Computed values

crystal & space group & system & functional & remark & result \\
\hline
TaNb3Se6 & Pm & +2% biaxial strain in the (001) plane & r²SCAN & - & density of states within about 0.2 eV of the Fermi level 0.436 states/eV per atom \\
NbTiN$_{2}$ & R3m & keeping the HfTiN$_{2}$ lattice & r²SCAN+rVV10 & - & density of states within about 0.2 eV of the Fermi level 0.548 states/eV per atom; mean Fermi velocity 4.087 10⁵ m/s \\
VPdGe & P4/nmm & - & LDA & - & density of states within about 0.2 eV of the Fermi level 0.986 states/eV per atom \\
Zr$_{2}$PtNiSi$_{4}$ & Pm & keeping the Ti$_{2}$PtNiSi$_{4}$ lattice & LDA & - & density of states within about 0.2 eV of the Fermi level 0.295 states/eV per atom \\
IrO$_{2}$ & - & freestanding sheet, in-plane ε$_{xx}$ = ε$_{yy}$ = +0.5% & r²SCAN & - & density of states within about 0.2 eV of the Fermi level 0.857 states/eV per atom; energy relative to the unstrained cell 1.003 meV/atom; mean in-plane stress, positive in tension 1.059 N/m \\
HfWO$_{4}$ & P4/mmm & - & GGA-PBE & - & density of states within about 0.2 eV of the Fermi level 0.702 states/eV per atom \\
Co$_{4}$HfNbSi$_{4}$ & Cmmm & (010)-plane biaxial strain: +1.6% & GGA-PBEsol & - & density of states within about 0.2 eV of the Fermi level 0.582 states/eV per atom \\
CuBi$_{2}$ & I4/mmm & - & LDA & - & density of states within about 0.2 eV of the Fermi level 0.540 states/eV per atom; mean Fermi velocity 8.639 10⁵ m/s \\
MnFe$_{3}$Ni$_{4}$ & P2/m & (001)-plane biaxial strain: +1.5% & GGA-PBEsol & - & density of states within about 0.2 eV of the Fermi level 0.934 states/eV per atom; spin polarisation near the Fermi level -1.28 %; largest spin moment on one atom 2.554 μB; mean in-plane stress, positive in tension 5.916 GPa \\
rock-salt YAs & Fm-3m & -2.25% uniaxial strain along [001], other dimensions held & GGA-PBEsol & - & density of states within about 0.2 eV of the Fermi level 0.118 states/eV per atom; energy relative to the unstrained cell 8.546 meV/atom; uniaxial stress, positive in tension -5.190 GPa \\
KSrFe4As4 & C2/m & - & LDA & - & density of states within about 0.2 eV of the Fermi level 0.791 states/eV per atom \\
RuPb$_{2}$TaO$_{6}$ & Fm-3m & (111)-plane biaxial strain: -3% & GGA-PBEsol & - & density of states within about 0.2 eV of the Fermi level 0.335 states/eV per atom; spin polarisation near the Fermi level -71.98 %; largest spin moment on one atom 0.575 μB \\
IrCo & R-3m & - & GGA-PBE & - & density of states within about 0.2 eV of the Fermi level 1.339 states/eV per atom; mean Fermi velocity 4.131 10⁵ m/s; spin polarisation near the Fermi level -12.52 %; largest spin moment on one atom 1.537 μB \\
SrZrSe$_{3}$ & P6$_{3}$/mmc & 2 GPa & GGA-PBEsol & doubtful & density of states within about 0.2 eV of the Fermi level 0.296 states/eV per atom \\
LiCo2Sn & Fm-3m & - & LDA & doubtful: the average over energy may be far from the value at the Fermi level itself, and can even change the other way & density of states within about 0.2 eV of the Fermi level 0.788 states/eV per atom \\
Si4CSn3 & Pm & +2% uniaxial strain along [010] & GGA-PBEsol & - & density of states within about 0.2 eV of the Fermi level 0.232 states/eV per atom; energy relative to the unstrained cell 2.022 meV/atom; uniaxial stress, positive in tension 0.819 GPa \\
Ta4GeC3 & P-43m & on the lattice of Ti4GeC3 & GGA-PBE & - & density of states within about 0.2 eV of the Fermi level 0.373 states/eV per atom; elastic constant C11 287.1 GPa; elastic constant C12 182.5 GPa; elastic constant C44 -30.36 GPa \\
NiRu & R-3m & - & GGA-PBE & - & density of states within about 0.2 eV of the Fermi level 1.323 states/eV per atom; mean Fermi velocity 3.689 10⁵ m/s \\
NbTiCN & R3m & - & SCAN & - & density of states within about 0.2 eV of the Fermi level 0.324 states/eV per atom; mean Fermi velocity 6.653 10⁵ m/s \\
TaGe2 & P6222 & +0.75% biaxial strain in the (0001) plane & PW91 & - & density of states within about 0.2 eV of the Fermi level 0.377 states/eV per atom; energy relative to the unstrained cell 1.866 meV/atom; mean in-plane stress, positive in tension 2.324 GPa \\
HfTe2 & P-3m1 & -4.5% uniaxial strain along [1-100] & optB88-vdW & - & density of states within about 0.2 eV of the Fermi level 0.200 states/eV per atom; mean Fermi velocity 4.499 10⁵ m/s; energy relative to the unstrained cell 16.52 meV/atom; uniaxial stress, positive in tension -3.592 GPa \\
Ta$_{2}$TiCN$_{2}$ & Pm & - & LDA & - & density of states within about 0.2 eV of the Fermi level 0.392 states/eV per atom \\
ordered Cs$_{0.75}$Rb$_{0.25}$ & Fm-3m & (111)-plane biaxial strain: +2% & PW91 & - & density of states within about 0.2 eV of the Fermi level 0.732 states/eV per atom; mean Fermi velocity 5.955 10⁵ m/s \\
CoAuAg$_{2}$ & Pmm2 & keeping the IrAuAg$_{2}$ lattice & LDA & - & density of states within about 0.2 eV of the Fermi level 1.109 states/eV per atom; spin polarisation near the Fermi level -74.08 %; largest spin moment on one atom 1.809 μB \\
WSiC$_{2}$ & P3m1 & - & LDA & - & density of states within about 0.2 eV of the Fermi level 0.397 states/eV per atom \\
CuZr & Cm & (100) biaxial strain, ε$_{∥}$ = +2.4%, ε$_{⊥}$ = 0 & GGA-PBE & - & density of states within about 0.2 eV of the Fermi level 1.020 states/eV per atom \\
CdPbSb$_{2}$ & P-4m2 & 2 GPa & GGA-PBE & doubtful & density of states within about 0.2 eV of the Fermi level 0.187 states/eV per atom \\
CuSbS$_{2}$ & R3m & 2 GPa & r²SCAN & - & density of states within about 0.2 eV of the Fermi level 0.553 states/eV per atom; mean Fermi velocity 4.854 10⁵ m/s \\
L12 ZrRh$_{3}$ & Pm-3m & - & GGA-PBEsol & - & density of states within about 0.2 eV of the Fermi level 0.865 states/eV per atom; mean Fermi velocity 4.450 10⁵ m/s \\
1T-TiSe2 & P-3m1 & -1.6% biaxial strain in the (0001) plane & GGA-PBEsol & - & density of states within about 0.2 eV of the Fermi level 0.324 states/eV per atom; mean Fermi velocity 4.219 10⁵ m/s \\
Cu$_{3}$PAs & P-6m2 & - & GGA-PBEsol & - & density of states within about 0.2 eV of the Fermi level 0.758 states/eV per atom \\
WPCl & P-6m2 & - & LDA & - & density of states within about 0.2 eV of the Fermi level 0.665 states/eV per atom; shear modulus (Hill average) 42.63 GPa; Young's modulus (Hill average) 107.7 GPa; elastic constant C11 185.9 GPa; elastic constant C12 69.27 GPa; elastic constant C13 44.08 GPa \\